Compound; Case; Method; Remark; net Bader charge of the fluorine atom in the ground state [e]; Bader charge on core-ionised F, counting the hole's positive charge [e]; Adsorbate Bader electron gain in the core-hole state (overstates charge transfer)
aminated (001)-oriented monoclinic HfO2 with surface densities of 3.8 nm⁻² for bridging NH2 and 3.8 nm⁻² for bridging OH; F atom (bonded to B) of intact adsorbed BF3, adsorbed at an areal density of 0.95/nm²; r2SCAN on r2SCAN+rVV10 geometries; the surface is metastable, as it has a lower form; -0.85; 0.00; 0.13